DFT results

| Compound | Space group | System | Theory | Remark | Result |
|---|---|---|---|---|---|
| L21 TaCo₂Al | - | Na_Ta defect, 1 in 8 | r²SCAN | - | density of states N(E) averaged over approximately EF ± 0.4 eV 0.311 states/eV per atom; spin polarisation near the Fermi level 75.99 %; total magnetic moment per cell 12 μB; maximum local spin moment 1.030 μB |
| PdPtCuAl | Fmmm | - | HSEsol | - | density of states N(E) averaged over approximately EF ± 0.4 eV 0.190 states/eV per atom; isotropic shear modulus μ (Hill approximation) 73.92 GPa; Young's modulus (Voigt–Reuss–Hill average) 197.7 GPa; Γ-point frequency of the computational cell's topmost phonon branch 348.2 cm⁻¹; ΔE_mix vs. Pmmm Pt₂CuAl and Pmmm Pd₂CuAl -13.44 meV atom⁻¹; νH 0.337 |
| Mg₄SeTe₃ | R3m | - | PBEsol+D3(BJ) | - | theoretical smallest direct gap 2.004 eV |
| In₃Ga₂P₃Sb₂ | Cm | - | HSE06 | - | theoretical largest gap near EF 0.662 eV; theoretical E_gap (HOMO-LUMO) 0.662 eV |
| CrB-type YGe | Cmcm | (100) surface, 4.2 Å film | HSE06 | - | density of states N(E) averaged over approximately EF ± 0.2 eV 0.374 states/eV per atom |
| fergusonite LuNbO4 | C2/c | (010) surface, 5.4 Å film | HSE06 | - | ⟨dNN⟩ 1.893 Å; geometric slab thickness excluding atomic radii 4.612 Å; shortest nearest-neighbor distance 1.831 Å |
| Au₂Ag₃In₂ | C2/m | - | r²SCAN+SOC | doubtful: it includes the strain energy of another functional's geometry | E_f -0.10 eV per atom |
| Mg₂La₃Pt₂AuIn | Amm2 | - | MACE-MPA-0 (machine-learned potential) | - | E_f -0.88 eV per atom |